With DFT (PBEsol), we obtain for the (0 1 0) face of scandium copper indium oxide (ScCu3In2O6) in C2/m (4.9 Å film) an electron affinity of 3.87 eV.
With SCAN, we obtain for the (0 0 1) face of villiaumite (NaF) (13.9 Å film) an electron affinity of 0.64 eV.
Calculations on the (11-20) face of ordered Ga0.8Al0.2P in R3m (3.9 Å film) with DFT (PBEsol) yield an electron affinity of 3.84 eV.
Calculations on the (1 0 0) face of ordered In0.4Al0.6P in Imm2 (4.0 Å film) with RPBE+D3(BJ) yield an electron affinity of 3.60 eV.
Calculations on the (100) surface of LaCuOSe in P4/nmm (4.0 Å film) with PBE+U+D3 yield an electron affinity of 2.60 eV.
Calculations on a two-dimensional crystal of BiSb5Te9 in Cm (1 layer) with r²SCAN+D4 yield an electron affinity of 4.21 eV.
Calculations on a two-dimensional crystal of Hf4Zr2Se7S5 with HSE03 yield an electron affinity of 5.00 eV.
With DFT (PBE), we obtain for the (0001) surface of hexagonal La2O3 in P-3m1 (18.1 Å film) an electron affinity of 1.36 eV. When La2O3 (P-3m1) is measured, the electron affinity is 1.9 eV.